Dissolved Al in HfB2 [P6/mmm] (rich limits set by the pure elements or spontaneous vacancies, ignoring other compounds) was studied in RPBE on r2SCAN geometries (remark: the same calculation in r2SCAN missed its lab check; may not be converged with the cell's size; this route is in doubt), where its equilibrium activation energy of diffusion by Hf vacancies, from its most stable site (Hf-rich) equals 10.58 eV and its equilibrium activation energy of diffusion by Hf vacancies, from its most stable site (B-rich) equals 6.54 eV. Ta solute in cubic HfC [Fm-3m] (Δμ_i ≤ 0 and vacancy E_f ≥ 0 as the only bounds on the rich limits, no limits from other compounds) was studied in PBEsol on r2SCAN geometries (remark: the same calculation in r2SCAN missed its lab check), where its equilibrium activation energy of diffusion by Hf vacancies, from its most stable site (Hf-rich) equals 14.47 eV and its equilibrium activation energy of diffusion by Hf vacancies, from its most stable site (C-rich) equals 13.25 eV.